Simulation summary

| formula | symmetry | method | remark | result | experimental value |
|---|---|---|---|---|---|
| Ti2RuSi | Pmmn | DFT (r2SCAN) | - | enthalpy of formation -0.7 eV atom⁻¹ | - |
| TeI$_{2}$ | I4$_{1}$/amd | hybrid DFT (HSE06) | - | calculated E$_{g}$ 1.1 eV | - |
| AlHf$_{2}$O$_{3}$ | P2$_{1}$/c | DFT (r2SCAN) | - | calculated E$_{g}$ 0.0 eV | - |
| Mo$_{2}$B$_{2}$O$_{9}$ | P2$_{1}$/c | derived from the RPA on formation and cohesion (on r²SCAN's orbitals) | - | RPA formation energy per O atom -3.04 eV | - |
| Y$_{2}$PdGe$_{3}$ | P6/mmm | PBEsol+DMFT at 600 K with a fixed double counting, paramagnetic | - | DMFT spectral gap in the paramagnetic state 0.0 eV; DMFT mass renormalization 1.00; Sommerfeld constant per formula unit calculated within DMFT 5.5 mJ/(mol K²); largest equal-time local moment along one axis in DMFT 0.73 Bohr magnetons; DMFT long-time local moment along one axis in the paramagnetic state, maximum over sites 0.02 Bohr magnetons | Y2PdGe3 (AlB2-derived hexagonal, P6/mmm): band gap = 0 eV (a metal, no gap) |
| LaY$_{2}$H$_{6}$ | P4/mmm | hybrid DFT (HSE06) | - | calculated E$_{g}$ 0.0 eV | - |
| FeSeF7 | P21 | r²SCAN+U+rVV10 | - | V/N 15 A^3/atom | - |
| Y$_{2}$Mn$_{3}$Ni | R$\bar{3}$m | DFT (LDA) | - | shear modulus 48 GPa; modulus of elasticity in tension 131 GPa | - |
| Zr$_{2}$Se$_{5}$ | Pmmn | r²SCAN+rVV10 | - | calculated E$_{g}$ 0.5 eV | - |
| Ag2CuSbO4 | Cm, No. 8 | r²SCAN+rVV10 | - | V/N 13 A^3/atom | - |
| MnAuGa | P6$_{3}$/mmc | DFT (r2SCAN) | - | density 10.92 g/cc; ΔE vs. competing phases 13 meV per atom; cohesive energy 3.44 eV atom⁻¹; density of states at the Fermi level 0.39 per eV per atom | - |
| Mg$_{5}$Mn$_{3}$O$_{8}$ | R$\bar{3}$m | r²SCAN+U | - | density 4.33 g/cc; ΔE vs. competing phases 17 meV per atom | - |
| Ca$_{9}$La$_{2}$O$_{9}$ | I4/mmm | DFT (r2SCAN) | - | shear modulus 58 GPa; modulus of elasticity in tension 141 GPa | - |
| Ga$_{2}$ReN$_{3}$ | P3 | DFT (r2SCAN) | - | V/N 11 A^3/atom | - |
| Al$_{2}$Sb$_{3}$F$_{15}$ | R3 | DFT (r2SCAN) | - | net magnetization 0.0 Bohr magnetons per atom | - |
| MoAgAsS | R3m | AFQMC on cohesion (with the RPA's size correction) | - | atomisation energy per atom calculated with AFQMC 4.33 eV atom⁻¹; relative correlation contribution to the cohesive energy 83 % | - |
| AlHTe | P21/c | r²SCAN+rVV10 | - | V/N 21 A^3/atom | - |
| TiRuO$_{4}$ | I4$_{1}$md | DFT (r2SCAN) | - | maximum spin polarization of the current over all directions 16 %; maximum altermagnetic spin splitting 0.66 eV; avg. altermagnetic splitting ΔE$_{avg}$ 0.216 eV; energy of the lowest non-altermagnetic order relative to the lowest altermagnetic order 21.7 meV per magnetic atom | - |
| SiSe3 | P-1 | PET-MAD, harmonic, on a structure that the potential relaxed and DFT didn't | - | wavenumber of the lowest-lying q = 0 optical phonon computed with an ML potential (negative for an unstable mode) 7 cm^-1; maximum phonon frequency at Γ from a machine-learned interatomic potential (no NAC) 489 cm^-1; phonon ω$_{min}$ over cell-doubling q (ML potential, < 0 if imaginary) -11 cm^-1; most negative phonon frequency (MLIP, 0 if no imaginary modes) -11 cm^-1; maximum phonon frequency (machine-learning potential) 490 cm^-1 | - |
| Ba$_{2}$V$_{2}$Se$_{5}$ | Cmcm | DFT (r2SCAN) | the magnetic order is undecided | maximum atomic magnetic moment μ$_{max}$ 1.91 Bohr magnetons; magnetic polarization J 0.18 T; spin polarization ratio at the Fermi energy (absolute value) 100 %; energy change from FM to the most stable non-FM ordering 0.0 meV per magnetic atom | - |
| TaVO3F4 | Pm | hybrid DFT (HSE06) | - | calculated E$_{g}$ 3.4 eV | - |
| VCo$_{3}$Zn$_{2}$ | P$\bar{3}$m1 | DFT (r2SCAN) | - | shear modulus 87 GPa; modulus of elasticity in tension 222 GPa | - |
| YPd3Bi3 | P3 | r²SCAN+rVV10 | - | V/N 24 A^3/atom | - |
| TiTaN$_{3}$ | Pcca | DFT (r2SCAN) | - | calculated E$_{g}$ 0.8 eV | - |
| FeVO3 | R32 | hybrid DFT (HSE06) | - | maximum atomic magnetic moment μ$_{max}$ 3.96 Bohr magnetons; magnetic polarization J 0.00 T | FeVO3 (phase not stated): saturation moment per atom = 0.03 μB (4.2 K, at 11 kG, weak net moment, vibrating coil magnetometer) |
| Y$_{2}$Cr$_{3}$S$_{12}$ | P$\bar{1}$ | hybrid DFT (HSE06) | - | net magnetization 0.0 Bohr magnetons per atom | - |
| K$_{5}$BaNb$_{6}$O$_{18}$ | Immm | DFT (r2SCAN) | - | density 5.04 g/cc; ΔE vs. competing phases 1 meV per atom; cohesive energy 6.05 eV atom⁻¹; density of states at the Fermi level 0.14 per eV per atom | - |
| AlTaWO7 | Pnna | r²SCAN+rVV10 | - | enthalpy of formation -2.8 eV atom⁻¹ | - |
| Hf25Zr6FeC32 | Pm-3m | DFT (PBEsol) | - | bulk modulus B 245 GPa | - |
| BeAlAsTe | R3m | r²SCAN+rVV10 | - | enthalpy of formation -0.5 eV atom⁻¹ | - |
| HfZr$_{2}$C | I4/mmm | DFT (r2SCAN) | - | net magnetization 0.0 Bohr magnetons per atom | - |
| BiCuNi$_{2}$O$_{6}$ | P$\bar{1}$ | r²SCAN+U+rVV10 | - | net magnetization 0.1 Bohr magnetons per atom | - |